Calculated properties

Compound  Space group  Case  Method  Remark  Result
θ-aluminium oxide  No. 12  point defect Vac_{O}, charge -1, spin 1/2, on the O site with 3 Al at a mean 1.79 Å, about Cs symmetry, nucleus: O with 4 Al at 1.79 to 2.07 Å, 2.07 Å from the atom with the most spin, mean of 2 alike  r2SCAN on HSE06 geometries  in a test radical the isotropic part was over 25% off the all-electron value  ¹⁷O isotropic hyperfine coupling constant -47.3 MHz; anisotropic ¹⁷O hyperfine coupling constant b (A∥ = a + 2b) -3.36 MHz
quartz (silicon dioxide)  No. 154  (N_{O} + As_{Si}) complex, charge -1, spin 1/2, about C1 symmetry, nucleus: Si with 4 O at 1.61 to 1.62 Å, 3.14 Å from the atom with the most spin  HSE06  this charge is never the stable one  ∫(ρ↑ − ρ↓) dV over the atom's Voronoi cell 0.005 electrons; spin-up minus spin-down s occupation in the atom's PAW sphere 0.003 electrons; l = 1 component of the spin population in the atom's PAW sphere 0.003 electrons; atomic d spin population ρd (PAW sphere) 0.001 electrons
amorphous Si₃N₄ with surface densities of 4.3 NH₂ and 4.3 NH per nm²  -  reaction N-H* + Hf(NMe2)4 → N-Hf(NMe2)3* + HNMe2 (Hf(NMe2)4 = tetrakis(dimethylamido)hafnium) at a full inhibitor layer of acetic acid (bound by AcOH + NH2* → C2H3O2* + NH3; 4.3 per nm²), 1.16 nm² supercell, gas pressure 10 Pa  transition-state theory on ωB97M-V//r2SCAN+rVV10  not checked against measurements; its edge-sharing tetrahedra may be unusually reactive; one patch of a glass that a learned potential made; the slab has a lower form; with estimated vibrations  Arrhenius Ea of the reaction from the adsorbed state at 250 °C 1.32 eV; log10 k_fwd (k_fwd in s⁻¹, adsorbed reactant) at 250 °C -3.6; lg(k_rev/s⁻¹), T = 250 °C 6.8; log10 of the reaction probability per surface collision at 250 °C -14.3
amorphous In-Zn oxide (In:Zn = 1:3)  -  O atom (bonded to 1 In and 3 Zn at 1.93 to 2.16 Å), defect-free, quenched sample 2  r2SCAN with semicore states  such values missed their lab check; a learned potential made the glass  ¹⁷O quadrupolar coupling constant C_Q -1.79 MHz
elementary step Al(acac)(CH₃CH(CH₂)CH₃)2* → Al(acac)(CH₃CH(CH₂)CH₃)* + CH₃CH(CH₂)CH₃* over Al₃Sc(111) with mixed Al/Sc termination  -  acac: acetylacetonate  rev-vdW-DF2  -  dTS(Al-C), breaking bond 2.68 Å; abs(ν_imag) at the TS, rigid slab 237 1/cm; transition-state net Bader charge of the adsorbate -2.22 e; zero-point energy contribution to the forward activation barrier -0.06 eV
hydroxylated monoclinic HfO2(-111), with 2.3 terminal OH and 2.3 bridging OH per nm², after adsorbing 0.8 HCl per nm²  -  1.31 nm² cell  r2SCAN+rVV10  -  average Bader charge, before surface modification, on surface O atoms that receive 1 added H -1.25 e; post-modification mean Bader charge of surface O bound to 1 added H -1.24 e
gaseous WCl4  -  name: tungsten tetrachloride  B2GP-PLYP-D3(BJ)//ωB97X-D3(BJ)  not checked against measurements  vertical ionisation energy (VIE) 8.20 eV; first adiabatic ionization energy 7.98 eV; E(neutral) − E(anion) with both at the neutral equilibrium geometry 1.47 eV; electron affinity E(optimized neutral) − E(optimized anion) 2.10 eV; vertical photodetachment energy of the anion 2.74 eV
amorphous InGaZnO4 (cooled at 3 K/ps)  -  O atom (neighbours Zn at 1.90 Å (which has 3 O), In at 2.19 Å (5 O), Zn at 2.22 Å (5 O), In at 2.25 Å (6 O); 3.28 Å from the defect) at an O vacancy (charge +1; the missing O was bonded to 2 In, 1 Ga and 1 Zn; nearest metals Zn at 1.8 Å, In at 2.0 Å, Ga at 2.1 Å, In at 3.1 Å and Ga at 3.6 Å)  r2SCAN  not checked against measurements; a learned potential made the glass; it may ionize in a larger cell; this form is never the stable one in HSE06  ¹⁷O isotropic hfcc -37.5 MHz; smallest-magnitude principal value of the ¹⁷O hyperfine tensor -30.1 MHz; principal value of A(¹⁷O) with the second-largest magnitude -30.3 MHz; principal ¹⁷O HFCC (largest in magnitude) -52.0 MHz
acac adlayer/NiAl(110) (Al/Ni termination)  -  1.64 nm² cell, acac: acetylacetonate  r2SCAN+rVV10//rev-vdW-DF2  not checked against measurements; the surface itself rearranges; at best metastable in rev-vdW-DF2; may be far too high, as forms that rebuild the surface were set aside  Ē_f per adsorbate (θ = 4.9 nm⁻², zero of energy: CH₄(g), H₂O(g), H₂(g)) 5.68 eV
2×1-reconstructed Si(100) with both atoms of each dimer terminated by one H apiece  -  reaction Si-H* + MoOCl4 → Si-Cl* + MoHOCl3, supercell area of 1.18 nm²  optB88-vdW//r2SCAN+rVV10  r2SCAN+rVV10 missed its lab check on barriers; an electron probably moves on adsorption  surface reaction barrier starting from the adsorbed state 0.89 eV
intermediate in the aqueous cleavage of the Si-C bond of Si(OH)3-CH2CH2SiH3 (a cluster model of SiC or SiCO) by OH⁻  -  3 further explicit waters, etchant at 1 mol/L, associative path; at this point: adduct  ωB97M-V/SMD//B3LYP-D4  -  WBI(Si–C_leaving) 0.71; intrinsic atomic orbital partial charge on the central silicon atom 1.77 e; IAO atomic charge on the departing C atom -0.72 e
gas-phase dissociation n-C3F7⁻ → CF3CF2CF⁻ + F  -  parent molecule: heptafluoropropyl radical  ωB97M-V//ωB97X-D3(BJ)  not checked against measurements  energy of dissociation at 0 K 4.76 eV
(2×2)-O_hcp/Ru(0001) at θ_O = 0.25  -  surface Ru atom (bonded to O and 9 Ru, and to In of the adsorbate; 1.2 Å below the adsorbate-free surface's top heavy atom; one of 3 alike) beside intact adsorbed InMe3, coverage = 0.99/nm2  r2SCAN on r2SCAN+rVV10 geometries  at best metastable, as a reacted form is lower  atoms-in-molecules (AIM) charge on Ru in the ground state 0.20 e; q_Bader(Ru) with the core hole (hole charge included) -0.12 e
gas-phase reaction Ru(dmp)2 → Ru(dmp) + dmp  -  dmp: 3-dimethylaminopropyl  PBE0-D3(BJ)  not checked against measurements; a ground state's spin is unsure  BDE_298 370.4 kJ/mol; molar reaction entropy Δ_rS_m at 298 K and 1 bar 251 J/(mol K)
the gas-phase ion-pair formation e⁻ + Co(CO)2(NO)(PH3) → Co(CO)2(NO)⁻ + PH3⁺ + e⁻  -  -  PBE0-D3(BJ)//ωB97X-D3(BJ)  not checked against measurements  0 K thermochemical threshold energy 9.20 eV
Ca₃Zr₂O₇ member of the Ruddlesden-Popper homologous series  -  (001) film at 0% biaxial strain, space group Cmc21, the ideal Ruddlesden-Popper cell's axes a ≤ b, single domain at 0 K and fixed strain  r2SCAN+rVV10 with PBEsol's Born charges and ε∞  not checked against measurements  average static dielectric constant 25.0; out-of-plane static dielectric constant 21.7; a-axis static dielectric constant 26.6; static relative permittivity along the b axis 26.6; static dielectric constant along c 21.7
bare GaN (10-10) substrate  -  F atom (bonded to Ga of the surface) of reacted HF (split into F (on Ga) and H (on N)), coverage = 1.01/nm2  HSE06 ΔSCF on r2SCAN+rVV10 geometries  not checked against measurements; other products may be lower  ΔBE(F 1s) vs. F bonded to H in HF(g) -5.74 eV
an adlayer of atomic Mo on Si-terminated tetragonal MoSi2(112)  -  1.24 nm² cell  optB88-vdW//rev-vdW-DF2  not checked against measurements  E_f per adsorbate at 0.8 nm⁻² (average, referenced to bulk Mo) 0.71 eV; E_f per adsorbate at 3.2 nm⁻² (average, referenced to bulk Mo) 0.60 eV; E_f per adsorbate at 4.8 nm⁻² (average, referenced to bulk Mo) 0.57 eV; E_f per adsorbate at 6.5 nm⁻² (average, referenced to bulk Mo) 0.58 eV; E_f per adsorbate at 17.7 nm⁻² (average, referenced to bulk Mo) 0.58 eV; E_f per adsorbate at 19.4 nm⁻² (average, referenced to bulk Mo) 0.59 eV
amorphous oxide of Ga and Zn in the atomic ratio 2:1  -  O atom (bonded to 2 Ga and 1 Zn; 3.79 Å from the defect) at an O vacancy holding one H (charge -1; as H on metal; the missing O was bonded to 2 Ga and 1 Zn; nearest metals Ga at 1.4 Å, Zn at 1.5 Å, Ga at 2.1 Å, Zn at 3.1 Å and Ga at 3.3 Å)  LAK on r2SCAN geometries  such values missed their lab check; a learned potential made the glass; metals trap two of the electrons, and in HSE06 such forms are almost never as stable as charge +1  ¹⁷O quadrupolar coupling constant C_Q 3.07 MHz
aqueous cleavage of the Si-B bond of SiH2(OH)-BH3⁻ (a cluster model of boron-doped silicon) by HF  -  3 more waters included explicitly, 1 mol dm⁻³ etchant, proceeds directly with no adduct  ωB97M-V/SMD//B3LYP-D4  this method missed its lab check; no saddle was found, so a constrained structure stands in for it  Gibbs energy of the second transition state relative to the separated reactants (Si-F forms and Si-B breaks, 25 °C) 46.3 kJ/mol
Ca₂SnO₄ member of the Ruddlesden-Popper homologous series  -  stress-free, space group Pbca, the ideal Ruddlesden-Popper cell's axes a ≤ b  LDA  this method missed its lab check  a-axis lattice constant 3.973 Å; b lattice parameter 3.973 Å; c-axis length 11.544 Å; V/Z 91.06 Å3
*SiF₄ → *SiF₃ + *F on the Co/Si-terminated CoSi(100) facet  -  -  rev-vdW-DF2  not checked against measurements  energy change of the surface reaction, each species adsorbed on its own -0.64 eV
YCo₂Si₂  No. 139  -  PBEsol + Boltzmann transport  the same calculation in r2SCAN missed its lab check  electron-phonon resistivity at 673 K along [100] 44.8 uOhm cm; electron-phonon resistivity at 673 K along [001] 23.8 uOhm cm; ρph,avg at 673 K (average over directions) 34.7 uOhm cm
amorphous phase of MgAl₂O₄  -  reaction Al-O + H2O → Al-OH + H-O of one molecule with one Al-O bond, at one 1.75 Å bond selected for low product energy, attacked Al coordinated by 4 O, leaving O by 2 Al and 1 Mg, its other bonds at 96° and 132° to the breaking bond  r2SCAN+rVV10  this method missed its lab check on reaction energies; a learned potential made the glass; other bonds change too; the search is unsure in glasses with a metal; the molecule falls apart with no barrier; the attacked bond doesn't fully break; includes a lasting rearrangement of the glass  Gibbs free energy of reaction at 25 °C with each gas at 1 bar -0.66 eV; Gibbs free energy of reaction at 400 °C with each gas at 1 bar 0.00 eV; Gibbs free energy of reaction at 900 °C with each gas at 1 bar 0.83 eV